formula & system & theory & remark & ¹⁷O quadrupolar coupling constant C_Q [MHz] & EFG asymmetry parameter η \\
\hline
amorphous InGaZnO4 (cooled at 3 K/ps) & O atom (bonded to 1 In, 1 Ga and 2 Zn at 1.87 to 2.18 Å), defect-free, quenched sample 1 & r²SCAN & such values missed their lab check; a learned potential made the glass & -2.41 & 0.54 \\